PBE+D4 predicts that a two-dimensional structure of rhombohedral GaSbSe2Te (R3m) (number of layers: 1) (remark: doubtful: the gap is so narrow that the bands may be crossed or inverted) has a theoretical E_g (direct) of 0.917 eV.
DFT (PBEsol) gives a sheet of GeSiP2 a cell length a of 3.555 Å, a unit-cell parameter b of 10.51 Å, a mean NN distance of 2.295 Å, a thickness between the outermost atoms of 4.836 Å and an average distance d_avg from Ge to the 4 nearest atoms of 2.355 Å.
PBE+D3(BJ) gives SnSSe (C2/m) a cell length a of 13.48 Å, a unit-cell parameter b of 3.757 Å, a lattice constant c of 6.489 Å, a density of 5.255 g/cm^3, a mean NN distance of 2.636 Å and a lattice parameter β (conventional cell) of 117.9 °.
DFT (PBEsol) gives a (11-20)-oriented surface of rhombohedral Al2CS (R-3m) (film thickness 8.0 Å) (remark: doubtful: it includes the strain energy of another functional's geometry) a specific surface energy of 1.74 J/m².